{"formula": "PbLu2Se4", "sg": "Pnma", "xc": "r2SCAN+rVV10", "average Bader volume of Pb [Å³]": 24.9, "average Bader volume of Lu [Å³]": 14.5, "average Bader volume of Se [Å³]": 32.5}
{"formula": "B1 YSb", "xc": "r2SCAN+rVV10", "Fermi-level DOS projected onto Y 4d orbitals (per eV per Y atom)": 0.13, "Fermi-level DOS projected onto Sb 5s orbitals (per eV per Sb atom)": 0.00, "Fermi-level DOS projected onto Sb 5p orbitals (per eV per Sb atom)": 0.084}